DD-PBE0 gives a peroxo species hosting self-trapped holes (charge state +2) in reduced-density a-InGaZnO4 (5.53 g/cm³) (on atoms within a few angstroms of one oxygen site at the valence band top, originally bonded to gallium at 1.84 Å and zinc at 1.87 and 1.91 Å) (remark: a learned potential made the glass; not checked against measurements, and a related check on crystals missed; a single hole may be bound too weakly; one site in one model) a correlation energy U including structural relaxation of -0.42 eV. rev-vdW-DF2 predicts that the band of the skeletal bend at Si bonded to C and three O (mixed with the antisymmetric Si-O stretch of O bonded to C and Si; one mode per cell) at the reacting site after the step O-H* + Si(nPr)(OMe)3 → O-Si(nPr)(OMe)2* + MeOH on amorphous SiO2 with 4.1 OH per nm² (1.5 nm² cell) (remark: such values missed their lab check in r2SCAN+rVV10; one small patch, and a learned potential made the glass; the product may have lower forms) has a harmonic frequency ω of 806 cm-1. r²SCAN with HSE06 band edges predicts that Ti_Hf in monoclinic HfO2 (best-case growth conditions for incorporation, μ_Ti = -2.02 eV and μ_Hf = -3.43 eV with the elemental standard states as zero) (remark: not checked against measurements) has an energy of formation for net charge 0 with the electron chemical potential at the VBM of 0.44 eV, an energy of formation for net charge -1 with the electron chemical potential at the VBM of 4.39 eV, an energy of formation for net charge -2 with the electron chemical potential at the VBM of 9.44 eV and a defect formation enthalpy with the Fermi energy at midgap of 0.44 eV. RPBE//rev-vdW-DF2 predicts that the decomposition of surface-bound CH3CH(CH3)CH3 to surface-bound CH3C(CH3)CH3 and hydrogen adatom on Ru(10-15) has an Ea,app (from the gas-phase reactant) of 0.93 eV.